| crystal | space group | theory | result | experiment |
|---|---|---|---|---|
| cubic Mg | P4$_1$32 | r2SCAN+rVV10 | density 1.76 g/cm³; cohesive energy 1.78 eV/atom; states at Fermi level 0.385 per eV per atom | Mg (P63/mmc): cohesive energy 146.4 kJ/mol (atomization enthalpy at 298 K); Mg (phase not stated): density 1.74 g/cm³ (hexagonal) |
| trigonal CoGa$_{35}$N$_{36}$ | P3m1 | r2SCANh | density 6.14 g/cm³; energy above competing phases 15 meV/atom | - |
| α-TiNBr | - | r2SCAN+D4 | density 4.25 g/cm³; energy above competing phases -40 meV/atom | - |
| chalcopyrite MgGeP$_2$ | - | r²SCAN | density 2.99 g/cm³; energy above competing phases 5 meV/atom; cohesive energy 3.50 eV/atom | MgGeP2 (sphalerite, F-43m): density 2.92 g/cm³ (298 K, X-ray) |
| sphene (CaTiSiO$_5$) | C2/c | r²SCAN | density 3.54 g/cm³; energy above competing phases -28 meV/atom; cohesive energy 6.53 eV/atom | density 3.53 g/cm³ (titanite, calculated from X-ray cell) |
| CdAl4Sb4S | R3m | r2SCAN+rVV10 | density 4.33 g/cm³; energy above competing phases 16 meV/atom; cohesive energy 3.42 eV/atom | - |
| rhombohedral Mg$_3$MoO$_6$ | R$\bar{3}$ | r2SCAN+rVV10 | density 4.11 g/cm³; energy above competing phases 51 meV/atom; cohesive energy 5.52 eV/atom | - |
| AgCu2PS4 | Pmn21 | r²SCAN | density 4.45 g/cm³; energy above competing phases -2 meV/atom; cohesive energy 3.56 eV/atom | - |